DFT results

| formula | symmetry | functional | density of electronic states g(E) within roughly 0.4 eV on either side of the Fermi level [states/eV per atom] |
|---|---|---|---|
| TaPtCuZn | F-43m | HISS | 0.235 |